Computed values

lanthanum tungsten nitride (LaWN3) (P4mm) by r2SCAN -> Bader partial charge averaged over La sites 2.01 e, Bader partial charge averaged over W sites 2.58 e, Bader partial charge averaged over N sites -1.53 e
AlFeIrV (F-43m) by r2SCAN -> total DOS at the Fermi energy calculated with SOC 0.39 per eV per atom, SOC-corrected cohesive energy 5.37 eV per atom